At the DFT (r2SCAN) level, an In atom (bonded to 6 O; 3.54 Å from the defect) at an O vacancy holding one H (charge +1; as H on metal; the missing O was bonded to 3 In and 1 Ga; nearest metals Ga at 1.9 Å, In at 2.2 Å, In at 2.4 Å, In at 2.6 Å and Zn at 3.3 Å) in amorphous InGaZnO4 of low density (5.53 g/cm³) (remark: such values missed their lab check, which had only other elements; a learned potential made the glass; includes a lasting rearrangement of the glass; the sign means little, as η is near 1) shows a quadrupole coupling C_Q of ¹¹⁵In of -200 MHz and a field-gradient asymmetry η of 0.93.